Simulation summary

Ta3W2Mo3 (Pmmm), (001) plane strained biaxially by +2% / revTPSS (remark: doubtful) / refractive index at 589 nm 3.497 / extinction coefficient at 589 nm 3.300
NaBaCoH6 (F-43m) / LC-ωPBE / calculated smallest direct gap 9.702 eV
C8H26Al2N4 (P-1), +2% biaxial strain in the (001) plane / r²SCAN+D3(BJ) / volume 8.4 Å³/atom
WGaP (C2), +4.5% biaxial strain in the (001) plane, other dimensions held / MACE-MPA-0 (machine-learned potential) / energy relative to the unstrained cell 52.04 meV/atom / mean in-plane stress, positive in tension 11.39 GPa